Simulation summary

hydroxylated wz-ZnO(0001) (5.6 μ-OH nm⁻²), surface Zn atom (bonded to H and 3 O; 1.4 Å below the adsorbate-free surface's top heavy atom) beside intact adsorbed trisilylamine, surface concentration Γ = 0.92 nm⁻² / r2SCAN ΔSCF on r2SCAN+rVV10 geometries (remark: its lab check passed, but had no case like this; the slab has an unscreened polarization field; the slab's own field lowers the top's lines by roughly 0.2 eV against the substrate's; at best metastable, as a reacted form is lower; a bond of the surface opens) / EB(Zn 2p3/2) − EB(substrate Zn 2p3/2): 0.36 eV / Zn 2p3/2 core-level shift excluding final-state screening, relative to the same line of the substrate: 0.55 eV
amorphous SiO2 with 4.1 OH per nm², Zn atom (bonded to 3 O of the surface) of the adsorbed product of the step O-H* + O-ZnMe* → (O)2Zn* + CH4 (earlier: ZnMe2 binds at O-H and loses Me as CH4), coverage 0.69 per nm² / r2SCAN ΔSCF on r2SCAN+rVV10 geometries (remark: not checked against measurements; one small patch, and a learned potential made the glass; the surface is metastable, as it has a lower form; the product may have lower forms) / core-level Zn 2p3/2 binding-energy shift (relative to Zn bonded to 2 C in gaseous ZnMe2): 0.21 eV / initial-state part of the Zn 2p3/2 shift (relative to Zn bonded to 2 C in gaseous ZnMe2): 0.43 eV / final-state (screening) part of the Zn 2p3/2 shift (relative to Zn bonded to 2 C in gaseous ZnMe2): -0.22 eV